rhombohedral GaIn$_6$Sb$_7$ [R3m, no. 160] | PBE | formation enthalpy -0.12 eV atom⁻¹
trigonal Ga$_3$NAs$_2$ [P3m1, no. 156] | PBEsol | formation enthalpy -0.12 eV atom⁻¹
orthorhombic Sn$_8$AgNi [C222, no. 21] | SevenNet-l3i5 (machine-learned potential) | formation enthalpy -0.05 eV atom⁻¹
orthorhombic Ge$_8$S$_2$Se$_3$Te$_3$ [Pmm2, no. 25] | PBE | formation enthalpy -0.13 eV atom⁻¹